Within DFT (r2SCAN), CrFe12Ge3 in Pm-3m is found to have a Cr 3d electron count per atom (filled states) of 5.0, an occupied Cr 3d band center relative to the Fermi level of -3.25 eV, a Fe 3d electron count per atom (filled states) of 6.8, an occupied Fe 3d band center relative to the Fermi level of -2.70 eV, a Ge 4s electron count per atom (filled states) of 1.4 and an occupied Ge 4s band center relative to the Fermi level of -10.17 eV.
Within DFT (r2SCAN), tetragonal UNiC2 (uranium nickel carbide) in No. 129 is found to have a C 2p electron count per atom (filled states) of 3.0 and an occupied C 2p band center relative to the Fermi level of -4.74 eV.
Within DFT (r2SCAN), CrPt9Zn2 in P4/mmm is found to have a Cr 3d electron count per atom (filled states) of 4.9, an occupied Cr 3d band center relative to the Fermi level of -2.22 eV, a Pt 5d electron count per atom (filled states) of 9.0, an occupied Pt 5d band center relative to the Fermi level of -3.49 eV, a Zn 3d electron count per atom (filled states) of 10 and an occupied Zn 3d band center relative to the Fermi level of -7.16 eV.
Within DFT (r2SCAN), Gd2Fe17C3 in R-3m is found to have a C 2p electron count per atom (filled states) of 3.4 and an occupied C 2p band center relative to the Fermi level of -4.51 eV.
Within DFT (r2SCAN), FeCoP4 in P2/m is found to have a Fe 3d electron count per atom (filled states) of 7.0, an occupied Fe 3d band center relative to the Fermi level of -2.26 eV, a Co 3d electron count per atom (filled states) of 7.9, an occupied Co 3d band center relative to the Fermi level of -2.82 eV, a P 3p electron count per atom (filled states) of 3.4 and an occupied P 3p band center relative to the Fermi level of -4.53 eV.
Within DFT (r2SCAN), La3Ru2Pd in P4/mmm is found to have a Pd 4d electron count per atom (filled states) of 9.3 and an occupied Pd 4d band center relative to the Fermi level of -2.85 eV.
Within DFT (r2SCAN), cubic YCo3C (yttrium cobalt carbide) in No. 221 is found to have an Y 4d electron count per atom (filled states) of 2.3, an occupied Y 4d band center relative to the Fermi level of -2.55 eV, a Co 3d electron count per atom (filled states) of 7.7, an occupied Co 3d band center relative to the Fermi level of -2.10 eV, a C 2p electron count per atom (filled states) of 3.6 and an occupied C 2p band center relative to the Fermi level of -4.80 eV.
Y2SiO4S in Pbcm was studied in DFT (r2SCAN), where its S 3p electron count per atom (filled states) equals 4.8 and its centroid of the occupied S 3p PDOS (E_VBM = 0) equals -2.00 eV.
Within DFT (r2SCAN), monoclinic Rb3AmO4 (rubidium americium oxide) in No. 13 is found to have a Rb 4p electron count per atom (filled states) of 5.9, a centroid of the occupied Rb 4p PDOS (E_VBM = 0) of -10.71 eV, an Am 6d electron count per atom (filled states) of 1.5, a centroid of the occupied Am 6d PDOS (E_VBM = 0) of -2.92 eV, an Am 5f electron count per atom (filled states) of 5.8 and a centroid of the occupied Am 5f PDOS (E_VBM = 0) of -1.36 eV.
La3Ru2Sn7 in Cmmm was studied in DFT (r2SCAN), where its La 5d electron count per atom (filled states) equals 2.2, its occupied La 5d band center relative to the Fermi level equals -2.27 eV, its La 4f electron count per atom (filled states) equals 0.2, its occupied La 4f band center relative to the Fermi level equals -1.35 eV, its Ru 4d electron count per atom (filled states) equals 7.6 and its occupied Ru 4d band center relative to the Fermi level equals -2.13 eV.
hexagonal CaYPd4In2 intermetallic in No. 187 was studied in DFT (r2SCAN), where its Y 4d electron count per atom (filled states) equals 1.9, its occupied Y 4d band center relative to the Fermi level equals -2.58 eV, its Pd 4d electron count per atom (filled states) equals 9.4, its occupied Pd 4d band center relative to the Fermi level equals -3.06 eV, its In 5s electron count per atom (filled states) equals 1.3 and its occupied In 5s band center relative to the Fermi level equals -5.87 eV.
monoclinic Ba3LaIr2O9 (barium lanthanum iridium oxide) in No. 15 was studied in DFT (r2SCAN), where its Ba 5p electron count per atom (filled states) equals 5.9, its occupied Ba 5p band center relative to the Fermi level equals -12.35 eV, its La 5d electron count per atom (filled states) equals 1.4, its occupied La 5d band center relative to the Fermi level equals -3.59 eV, its La 4f electron count per atom (filled states) equals 0.3 and its occupied La 4f band center relative to the Fermi level equals -2.70 eV.
orthorhombic Rh2InSi (rhodium indium silicide) in No. 59 was studied in DFT (r2SCAN), where its Si 3p electron count per atom (filled states) equals 2.4 and its occupied Si 3p band center relative to the Fermi level equals -4.23 eV.
tetragonal ordered Pt3Sn0.5Ge0.5 in No. 123 was studied in DFT (r2SCAN), where its Ge 4s electron count per atom (filled states) equals 1.6, its occupied Ge 4s band center relative to the Fermi level equals -9.34 eV, its Ge 4p electron count per atom (filled states) equals 2.5 and its occupied Ge 4p band center relative to the Fermi level equals -5.73 eV.
Within r2SCAN+rVV10, triclinic C14H12Co3N2O12 in No. 2 is found to have a N 2p electron count per atom (filled states) of 3.3, a centroid of the occupied N 2p PDOS (E_VBM = 0) of -5.45 eV, a H 1s electron count per atom (filled states) of 0.5, a centroid of the occupied H 1s PDOS (E_VBM = 0) of -7.45 eV, a Co 3d electron count per atom (filled states) of 7.2 and a centroid of the occupied Co 3d PDOS (E_VBM = 0) of -1.89 eV.
Within r2SCAN+rVV10, hexagonal molybdenum(IV) telluride in No. 187 is found to have a Mo 4d electron count per atom (filled states) of 5.4, a centroid of the occupied Mo 4d PDOS (E_VBM = 0) of -2.31 eV, a Te 5s electron count per atom (filled states) of 1.8, a centroid of the occupied Te 5s PDOS (E_VBM = 0) of -11.34 eV, a Te 5p electron count per atom (filled states) of 4.1 and a centroid of the occupied Te 5p PDOS (E_VBM = 0) of -3.08 eV.